Computed values

InGa3As2Sb2 in #160, (11-20) plane strained biaxially by -1.5%
functional: DFT (PBEsol)
remark: without LO-TO splitting
highest-frequency Γ mode without LO–TO splitting: 258 cm^-1

Ge3O4 in #14, under uniaxial strain of +1.5% in the [001] direction
functional: rVV10
softest optical mode frequency at q = 0 (negative if unstable): 95.66 cm^-1

MgBeZn4S6 in #156
functional: PET-OMat-S (machine-learned potential)
volume per atom: 20 Å³/atom

Mg3ZrTi2Pd6 in #71
functional: DFT (r2SCAN)
electronic density of states near the Fermi level (within about 0.4 eV): 0.723 states/eV per atom

MgPtPd2 in #123
functional: hybrid DFT (HSE06)
Debye temperature from elastic constants: 278.6 K

FeB-type titanium monosilicide in #62
functional: DFT (r2SCAN)
E_form: -0.8 eV atom⁻¹
measured: formation enthalpy = -159 kJ/mol

ScIr2Ga4 in #166
functional: rVV10
E_form: -0.6 eV atom⁻¹

ordered MnS0.75Se0.25 in #8
functional: DFT (PBEsol)
remark: not the ground state
E_form: -0.3 eV atom⁻¹

HfZr2SiC4 in P3m1
functional: DFT (PBEsol)
softest optical mode frequency at q = 0 (negative if unstable): 45.16 cm^-1

Nb3Au2 in #139
functional: r²SCAN+SOC
electronic density of states near the Fermi level (within about 0.2 eV): 0.664 states/eV per atom

ordered TiS0.25Te1.75 in #156, at the lattice parameters of Mo4STe7
functional: DFT (LDA)
electronic density of states near the Fermi level (within about 0.4 eV): 0.844 states/eV per atom

Rh5Ir in P4/mmm
functional: DFT (PBEsol)
ρλ along the c-axis: 4.044 10⁻¹⁶ Ω m²

D019 yttrium trialuminide in #194
functional: DFT (r2SCAN)
phonon resistivity ρph perpendicular to c at T = 300 K: 23.20 micro-ohm cm
ρc (phonon-limited, 300 K): 9.523 micro-ohm cm
electron-phonon coupling parameter: 0.268
electron mean free path at 300 K: 12.29 nm

Nb2Cr3Mo in #166, (0001) plane strained biaxially by -0.5%
functional: DFT (r2SCAN)
out-of-plane strain normal to (0001): 0.581 %

TmBi2S4Br in #123
functional: DFT (r2SCAN)
electronic density of states near the Fermi level (within about 0.2 eV): 0.748 states/eV per atom
degree of spin polarisation around EF: -83.21 %
largest on-site spin moment: 1.681 μ_B

AlN in F-43m, +4.5% uniaxial strain along [001]
functional: GLLB-SC
calculated band gap Eg: 5.7 eV
measured: unstrained AlN (zinc blende, F-43m): band gap = 5.34 eV (indirect)

MgNaAgSnS4 in I-4, +2.4% uniaxial strain along [001], other dimensions held
functional: DFT (r2SCAN)
static dielectric constant ε0: 7

cobalt digermanide (CoGe2) in #64, (100) plane strained biaxially by +1.5%
functional: vdW-DF3-opt2
electronic density of states near the Fermi level (within about 0.4 eV): 0.491 states/eV per atom

Ag3C3N3Te2S in #8
functional: DFT (r2SCAN)
directionally averaged hole effective mass (harmonic mean): 0.527 m₀
max. Γ phonon freq. (computed cell): 2203 cm^-1
ΔH_mix relative to AgCNS (R3m) and AgCNTe (R3m): 2.911 meV per atom

FeIr5 in #65, uniaxial [100] strain of +2.4%, laterally clamped
functional: hybrid DFT (HSE06)
calculated band gap Eg: 0.0 eV

ZnTe in P63/mmc
functional: DFT (r2SCAN)
electronic density of states near the Fermi level (within about 0.2 eV): 0.264 states/eV per atom
avg. Fermi velocity vF: 5.019 10⁵ m/s

Rb2CdF2I2 in #139
functional: SevenNet-0 (machine-learned potential)
softest optical mode frequency at q = 0 (negative if unstable): 35.14 cm^-1

Ga2STe2 in #109
functional: DFT (LDA)
softest optical mode frequency at q = 0 (negative if unstable): 27.33 cm^-1

ScTiCo4Al2 in #123
functional: DFT (PBEsol)
electronic density of states near the Fermi level (within about 0.2 eV): 0.693 states/eV per atom
degree of spin polarisation around EF: 17.51 %
largest on-site spin moment: 0.110 μ_B

GaAl4N2As3 in #160, (0001) plane strained biaxially by +0.75%
functional: hybrid DFT (HSE06)
calculated band gap Eg: 0.0 eV

ordered AlSb0.5As0.5 in #123, under uniaxial strain of +2.4% in the [110] direction
functional: WC
remark: doubtful
strain energy per atom: 4.582 meV per atom

HfZrAg2 in P4mm
functional: RPA@r²SCAN
E_form: -0.1 eV atom⁻¹

Mo5Ru3 in #123
functional: DFT (PBEsol)
E_form: 0.3 eV atom⁻¹

BeZnGe2As4 in I-4
functional: PBEsol+D3(BJ)
me*: 0.20 m₀

AlW3 in #123
functional: hybrid DFT (HSE06)
softest optical mode frequency at q = 0 (negative if unstable): 86.28 cm^-1

AgIn3As2Se2 in #115
functional: DFT (r2SCAN)
volume per atom: 28 Å³/atom

Mg3PdAl3Ge2 in P-62m
functional: SCAN+rVV10
remark: doubtful: it includes the strain energy of another functional's geometry
E_form: -0.4 eV atom⁻¹